Simulation summary

- La2Ni3AuSn4 [P-4m2]: r2SCAN unscreened plasma frequency 4.44 eV, v_F,rms 5.78 ×10⁵ m/s, figure of merit ρ_0λ 15.0 ×10⁻¹⁶ Ω m², plasma frequency along the direction where it is lowest 3.93 eV, maximum Drude plasma frequency 4.67 eV, ρλ along the most favorable axis 13.3 ×10⁻¹⁶ Ω m²